Calculated properties

RPBE run on individual Au atom on an uncovered TaC(100) substrate (remark: the same calculation in r2SCAN+rVV10 missed its lab check on barriers) finished: E_d (hopping, easiest direction) = 0.087 eV
r²SCAN run on a-GaZnO (Ga:Zn = 1:5), O atom (bonded to 4 Zn; 2.59 Å from the defect) at an O vacancy with one H 2.3 Å away (charge -1; as H on metal; the missing O was bonded to 1 Ga and 3 Zn; the metals nearest to the vacant site are Zn at 1.3 Å, Ga at 1.5 Å, Zn at 2.0 Å, Zn at 2.4 Å and Zn at 3.5 Å) (remark: not checked against measurements; a learned potential made the glass; metals trap two of the electrons, and in HSE06 such forms are almost never as stable as charge +1; without the cell's charged background, about 0.2 eV higher per unit of positive charge; with the core hole its sign may differ) finished: O 1s XPS binding energy shift (initial-state approximation) referenced to the mean of all O sites in the defect-free film = -0.16 eV, O 1s binding energy shift without final-state effects, relative to the same atom in the absence of the defect = 0.20 eV
r²SCAN run on Re [P63/mmc], O trapped at a vacancy, O next to 3 Re finished: nearest O–Re separation = 2.01 Å, off-center displacement of O from the vacancy at the nearest ideal Re site = 1.10 Å
RPBE run on W on a Ni site at the Σ9 (221)[1-10] symmetric tilt grain boundary of CsCl-structured NiAl, area per solute atom of 0.74 nm² (remark: not checked against measurements) finished: energy of the solute at its most stable segregation site minus that on a substitutional site in bulk NiAl = -0.64 eV
r²SCAN run on oxygen vacancy near the interface of nitridation-treated SiO2 on the polar surfaces of 4H-SiC, 5.6 Å into the amorphous SiO2 from interface 1, the Si face, (0001), of 4H-SiC against nitrided SiO2, total charge 0, reaction: Si-Si + H2O → Si-OH + H-Si (remark: one path at one site in one model; may include a change elsewhere in the stack; not checked against measurements) finished: forward reaction barrier = 1.10 eV, E_TS − E_FS = 3.45 eV, energy of the final state relative to the initial state = -2.34 eV
rev-vdW-DF2 run on surface step H2* → 2 H* over mixed Al/Rh-terminated RhAl(110) carrying 4.9 I per nm², A = 1.01 nm² (remark: this method missed its lab check on clean surfaces' barriers) finished: forward activation barrier from the adsorbed reactant = 0.04 eV, activation barrier for the back reaction starting from separately adsorbed products = 0.54 eV, transition-state energy relative to the gas-phase reactant = -0.11 eV, difference in gas-referenced transition-state energy between the covered and clean surfaces (covered − clean) = 0.40 eV
ωB97M-V/SMD//B3LYP-D4 run on aqueous cleavage of the Si-Ge bond of Si(OH)2-Ge on an edge of a ten-atom cage cut from silicon and capped with H, as on a (100) face, with Si elsewhere (a cluster model of SiGe) by HF, associative attack at 1 molar etchant, with 3 more water molecules included explicitly (remark: this method missed its lab check; the change with temperature is unreliable; ωB97M-V's barriers for Ge and SiGe are far above those from measured etch rates) finished: Gibbs free energy barrier at 80 °C (largest rise from the reactants or any preceding minimum) = 63.0 kJ mol⁻¹, log10 of the per-bond transition state theory rate in s⁻¹ at 80 °C in 1 M etchant = 3.5
HSE06 on r2SCAN geometries run on amorphous 3:1:1 indium-gallium-zinc oxide, O atom (bonded to 4 In; 2.86 Å from the defect) at interstitial H (charge -1; as a hydroxyl; nearest metals Ga at 2.4 Å, Zn at 2.5 Å, In at 2.6 Å, In at 2.8 Å and In at 2.9 Å) (remark: such values missed their lab check; a learned potential made the glass; it may ionize in a larger cell; metals trap two of the electrons, and in HSE06 such forms are almost never as stable as charge +1; includes a lasting rearrangement of the glass; the sign means little, as η is near 1) finished: nuclear quadrupole coupling constant C_Q of ¹⁷O = 2.87 MHz
PBE0-D3(BJ) on r2SCAN+rVV10 geometries run on hydrogenated amorphous silicon, with 10% H (modelled as H12Si108), reaction Si-Si + CH3OH → Si-OCH3 + H-Si of one molecule with one Si-Si bond, at one 2.45 Å bond picked for a low transition state, with the attacked Si bonded to 1 H and 3 Si, and the leaving Si to 4 Si at angles of 109°, 119° and 122° to the bond (remark: the same calculation in r2SCAN+rVV10 missed its lab check on reaction energies; a learned potential made the glass; some cells of the glass have a lower form; includes a settling of the glass itself) finished: ΔE_r with respect to the isolated gas molecule and the empty glass host (exothermic if < 0) = -2.01 eV
LC-ωPBE-D3(BJ)/SMD//B3LYP-D4 run on the aqueous cleavage of the Si-Ge bond of SiHF2-GeH3 (a cluster model of SiGe) by HF2⁻, 3 further explicit waters, etchant at 1 mol/L, associative path (remark: this method missed its lab check) finished: Gibbs free energy of the first transition state (Si-F bond formation) relative to the separated reactants at 25 °C = 24.0 kJ mol⁻¹
HSE run on a Si dangling bond (backed by three Si) near the interface of Si2N2O on Si(001), 1.0 Å into the Si from interface 2, total charge 0, reaction: Si• + H2O → Si-OH + H (remark: one path at one site in one model; the bonds that change differ from those named; the released atom ends up bonded, not free; not checked against measurements) finished: TS energy referenced to the separated reactants, neutral dangling bond and gas-phase H2O = 1.46 eV, energy change from the isolated neutral dangling bond and gaseous H2O to the final state = 0.16 eV
GGA-PBEsol run on Rh(111) (clean), band of the antisymmetric N-H stretch of NH2 bonded to N and Rh (one mode per cell) at the reacting site after the step N2H4 → NHNH2* + H* (N2H4 dissociates at a bond to H), simulation cell of 1.0 nm² (remark: the product may have lower forms) finished: mean internuclear distance r of the bonds taking part in the stretch = 1.031 Å